formula; space group; system; experiment; functional; remark; result
Al4NiPt3; #123; neutral Ni monovacancy (V_Ni), 32-atom cell; -; r2SCAN; -; "mean radial displacement of the defect's first coordination shell (positive outward) -0.032 Å; maximum host-atom displacement 0.076 Å"
Ru2InSn; P4/mmm; neutral Ru-on-In antisite, 32-atom cell, from the pure elements; -; HSE06; doubtful: it includes the strain energy of another functional's geometry; defect formation enthalpy ΔHf 2.2 eV
Hf2MgS4(001) surface; #12; 11.0 Å film; -; r²SCAN+rVV10; -; WF 4.8 eV
α-Ti; P63/mmc; Cr substituting for Ti, 1 in 36; -; HSE06; -; "mean density of states in a window of roughly ±0.4 eV centred on EF 0.667 states/eV per atom; spin polarization near EF -0.11 %; total spin magnetic moment of the cell 1.899 μ_B; max. atomic spin moment ms 3.630 μ_B"
PtSn4S9Se; #8; -; -; TM; -; "calculated largest energy gap near the Fermi level 1.595 eV; calculated ε(lowest unoccupied) − ε(highest occupied) 1.595 eV"
Ca5Pd2; P-1; Zr substituting for Ca (4-fold site), 1 in 20; -; PBEsol; -; substitution energy 0.8 eV
AlSr2GeAs; #2; neutral Sr monovacancy (V_Sr) (8-fold site), 30-atom cell, from the pure elements; -; PBEsol; -; defect formation enthalpy ΔHf 3.3 eV
Ti6Sn2O; P-3m1; (0001) surface, 18.9 Å film; -; SOGGA; doubtful: it includes the strain energy of another functional's geometry; surface energy per unit area 2.1 J m⁻²
Cu3Ni3Co11Fe; #157; middle pair; -; HSE06; doubtful: the run may have ended in a false, metastable or unconverged electronic or spin state; "mean density of states in a window of roughly ±0.4 eV centred on EF 0.377 states/eV per atom; spin polarization near EF -43.46 %; total spin magnetic moment of the cell 52.21 μ_B; max. atomic spin moment ms 3.276 μ_B"
ZnHg2CdS4; #160; Ga incorporated on the Zn sublattice (Ga_Zn), 1 in 4; -; optB88-vdW; -; substitution energy 0.7 eV
GaMn6ScGe5; #187; neutral Ge monovacancy (V_Ge) (site 1 of 4), 39-atom cell; -; PBEsol; -; "mean density of states in a window of roughly ±0.4 eV centred on EF 0.797 states/eV per atom; spin polarization near EF 26.95 %; max. atomic spin moment ms 1.901 μ_B"
Ba2Au; I4/mcm; neutral Au vacancy, 24-atom cell, Ba-rich; -; r²SCAN+SOC; doubtful: it includes the strain energy of another functional's geometry; defect formation enthalpy ΔHf 0.1 eV
HoSF; #129; -; a = 3.76, c = 6.79 Å (α (PbFCl type), X-ray powder diffraction), density = 7.46 g/cm³ (tetragonal PbFCl type, X-ray density); PBEsol; -; "cell length a 3.737 Å; lattice parameter c 6.740 Å; mass per unit volume 7.623 g/cm³; avg. NN distance rNN 2.539 Å; separation of the closest pair of atoms 2.417 Å"
Y3NiGa3Si2; P-62m; (10-10) surface, 11.8 Å film; -; PET-OMat-S (machine-learned potential); -; surface energy per unit area 1.0 J m⁻²
VMnMgP2O8F2; #2; neutral O monovacancy (v_O) (site 4 of 4), 30-atom cell; -; PBEsol; -; "total spin magnetic moment of the cell 12 μ_B; max. atomic spin moment ms 3.845 μ_B"
MoVTa4(101) surface; #123; 12.1 Å film; -; PET-MAD-S 1.6 (machine-learned potential); -; surface energy per unit area 3.1 J m⁻²
Hf3PAs; #63; -; -; HSE06; -; calculated VBM–CBM gap 0.0 eV
La8P4S3; #12; neutral S monovacancy (V_S) (site 1 of 2), 30-atom cell; -; HSE06; -; mean density of states in a window of roughly ±0.4 eV centred on EF 0.481 states/eV per atom
Mg2PdAu6; C2/m; (010) surface, 3.9 Å film; -; rev-vdW-DF2; -; WF 5.0 eV
V2CrMn; Fm-3m; neutral V-on-Cr antisite, 32-atom cell; -; PBEsol; -; mean density of states in a window of roughly ±0.4 eV centred on EF 0.663 states/eV per atom
AlB2-type YB2; -; Pb incorporated on the Y sublattice (Pb_Y), 1 in 8; -; PBEsol; -; mean density of states in a window of roughly ±0.4 eV centred on EF 0.330 states/eV per atom
Au4Ca5Ge; #123; -; -; PET-OMAD-S (machine-learned potential); -; "polycrystalline shear modulus in the Voigt-Reuss-Hill approximation 24.29 GPa; isotropic Young's modulus in the Voigt–Reuss–Hill (VRH) scheme 63.15 GPa; elastic stiffness c11 75.34 GPa; elastic stiffness c12 38.95 GPa; elastic stiffness c13 41.67 GPa; elastic stiffness c33 78.64 GPa"
Sn3Ge3Si2; #25; -; -; HSE06; -; "calculated largest energy gap near the Fermi level 0.244 eV; calculated ε(lowest unoccupied) − ε(highest occupied) 0.244 eV"
rock-salt InP; Fm-3m; Ag substituting for In, 12.5% Ag; -; PBEsol; -; mean density of states in a window of roughly ±0.4 eV centred on EF 0.472 states/eV per atom